Calculated properties

r²SCAN gives diffusion of the pair of substitutional Si and a vacancy on Al sites along the Σ5 (310)[001] symmetric tilt grain boundary in CsCl-type RhAl (remark: not checked against measurements) a migration barrier Em, [001] direction of 1.35 eV, a migration barrier Em, [1-30] direction of 3.54 eV, a lowest activation energy for migration along the boundary minus that in the bulk of -1.00 eV and a migration barrier in the easiest direction minus the bulk's, plus the segregation energy of -1.67 eV.
PBEsol gives the band of the antisymmetric C-H stretch of CH3 bonded to Al (2 modes per cell) at the reacting site after the step O-H* + AlMe3 → O-AlMe2* + CH4 on hydroxylated monoclinic HfO2(-111), with 2.3 terminal OH and 2.3 bridging OH per nm² (1.3 nm² cell) (remark: such values missed their lab check in r2SCAN+rVV10; the product may have lower forms) a harmonic freq. (intensity-weighted avg.) of 3018 cm⁻¹.
HSE06 gives the N_O–Si_Al center in theta-Al2O3 (charge +1, spin 1/2, on the Al site with 4 O at a mean 1.77 Å and the O site with 3 Al at a mean 1.79 Å, about C1 symmetry, nucleus: Al with 5 O at 1.87 to 2.00 Å and 1 N at 1.97 Å, 1.97 Å from the atom with the most spin) a ²⁷Al quadrupolar coupling constant of 3.83 MHz, a ηQ of 0.54, a Voronoi atomic spin population ρ of -0.004 electrons, a s-orbital spin population in the atom's PAW sphere of -0.003 electrons and a l = 1 component of the spin population in the atom's PAW sphere of -0.004 electrons.
PBEsol on HSE06 geometries predicts that the point defect Rh_Sn in rutile SnO2 (charge 0, spin 1/2, about D2h symmetry, nucleus: O with 1 Rh at 1.97 Å and 2 Sn at 2.10 Å, 1.97 Å from the atom with the most spin, mean of 2 alike) has an isotropic ¹⁷O HFCC of -4.14 MHz, a ¹⁷O dipolar hyperfine coupling T (A∥ = a_iso + 2T) of -17.6 MHz, an e²qQ/h for ¹⁷O of 5.55 MHz and a Voronoi atomic spin population ρ of 0.115 electrons.